PBEsol on r2SCAN geometries run on K_i in amorphous MgSiO3, charge +1, Fermi level at the gap centre, ⟨lowest-energy site⟩ averaged over the simulation cells (remark: not checked against measurements; a learned potential made the glass; the glass settled further in some cells) finished: solution energy with bulk potassium as the reference state = -2.25 eV, solution energy (atomic K reference) = -3.18 eV
HSE06 on r2SCAN geometries run on melt-quenched amorphous InGaZnO4 (quench rate 270 K/ps), O atom (bonded to 3 In and 1 Zn at 1.87 to 2.23 Å), quenched, defect-free, sample ID 2 (remark: such values missed their lab check; a learned potential made the glass) finished: C_Q (e²qQ/h) of ¹⁷O = 2.08 MHz
r2SCAN+rVV10//rev-vdW-DF2 run on an adlayer of atomic F on Si-terminated C49-TiSi2(021) (axes a < c < b), 1.36 nm² cell (remark: not checked against measurements) finished: average formation energy per adsorbate at a coverage of 0.7 nm⁻², relative to gas-phase F2 = -4.28 eV, average formation energy per adsorbate at a coverage of 2.2 nm⁻², relative to gas-phase F2 = -4.25 eV, average formation energy per adsorbate at a coverage of 3.7 nm⁻², relative to gas-phase F2 = -4.23 eV
DD-PBE0 run on interstitial O in amorphous In-Ga-Zn oxide (In:Ga:Zn = 5:1:6), at a site where it rests at charge 0 as a peroxide ion, with O bonded to In at 2.17 Å, Zn at 2.21 Å, In at 2.55 Å, and O bonded to In at 2.13 Å, In at 2.38 Å, In at 2.41 Å, Fermi level at the conduction band minimum, against ½O2 (remark: a learned potential made the glass; not checked against measurements, and a related check on crystals missed; one site in one model) finished: energy required to form the defect in charge state 0 = 0.52 eV, energy required to form the defect in charge state -2 = -1.14 eV